First-principles data

formula & symmetry & method & result \\
\hline
Cd2Rh5La15 & R3m & r2SCAN & lanthanum 5d occupation number per atom 2.2; La 5d-band center vs. E_F (occupied states) -1.47 eV; lanthanum 4f occupation number per atom 0.1; La 4f-band center vs. E_F (occupied states) -1.56 eV; rhodium 4d occupation number per atom 8.3; Rh 4d-band center vs. E_F (occupied states) -2.67 eV \\
umbite-type K2TiSi3O9·H2O & - & HSE06 & calculated bandgap 5.37 eV \\
V4OF11 & P1 & r2SCAN+U & elastic stiffness constant C24 -11.8 GPa; elastic stiffness constant C25 -1.2 GPa; elastic stiffness constant C26 4.7 GPa; elastic stiffness constant C34 -17.2 GPa; elastic stiffness constant C35 -0.4 GPa; elastic stiffness constant C36 -0.7 GPa \\
AuAgBaS2 & Cmme & r2SCAN & bandgap pressure coefficient α_P -91.6 meV/GPa; calculated dE_g/d ln V 4.98 eV; calculated direct band gap deformation potential ∂E_g,dir/∂ln V 4.98 eV; K 54.4 GPa \\
Al2Ga6Zn & P-6m2 & r2SCAN & enthalpy of formation 0.13 eV/atom \\
W2V3O12 & Pbcn & HSE06 & calculated bandgap 0.00 eV \\
RhMnMg2As2 & Ibam & r2SCAN & manganese 3d occupation number per atom 5.7; Mn 3d-band center vs. E_F (occupied states) -3.23 eV; rhodium 4d occupation number per atom 8.6; Rh 4d-band center vs. E_F (occupied states) -2.65 eV; arsenic 4s occupation number per atom 1.7; As 4s-band center vs. E_F (occupied states) -11.98 eV \\
NaKCs2H4 & P2/m & r2SCAN & hole effective mass at 14° from the c* axis 0.91 m_0; hole effective mass along the b axis 1.6 m_0; effective hole mass along a direction 14° from the a axis 2.3 m_0 \\
UY2K3Te6 & C2/m & r2SCAN+rVV10 & U local moment 2.81 Bohr magnetons \\
CsRbTl2Te2 & P-3m1 & r2SCAN & r2SCAN band gap before spin-orbit correction 1.61 eV \\
Mn2InGaO6 & R3 & r2SCAN+U & electron mass m* in the basal (ab) plane 1.6 m_0; m_e* along c 1.2 m_0 \\
GaNi3Ca2Ge4 & P-4m2 & r2SCAN & interband ε_2 at 0.5 eV 71; interband ε_2 at 0.75 eV 34; interband ε_2 at 1 eV 29; interband ε_2 at 1.25 eV 21; interband ε_2 at 1.5 eV 13; interband ε_2 at 2 eV 13 \\
Ru2SrSi2 & Fddd & r2SCAN & G 48.3 GPa; elastic modulus 128 GPa; Poisson's ratio σ 0.32; ρ_calc 5.95 g cm⁻³; K 112 GPa; universal anisotropy factor A_U 1.3 \\
CuSeO4·H2O & P-1 & r2SCAN & elastic stiffness constant C44 37.1 GPa; elastic stiffness constant C55 23.3 GPa; elastic stiffness constant C66 26.6 GPa; elastic stiffness constant C14 -8.9 GPa; elastic stiffness constant C15 9.8 GPa; elastic stiffness constant C16 5.8 GPa \\
Al6PdY2 & P-3m1 & r2SCAN & spectral extent of optical hyperbolicity 0.00 eV; avg. Im ε_inter for λ from 800 to 2500 nm 40 \\
BaCu2P2S6 & P-1 & r2SCAN & barium 5p occupation number per atom 6.0; Ba 5p-band center vs. VBM (occupied states) -13.27 eV; copper 3d occupation number per atom 9.8; Cu 3d-band center vs. VBM (occupied states) -1.50 eV; phosphorus 3p occupation number per atom 2.9; sulfur 3p occupation number per atom 4.8 \\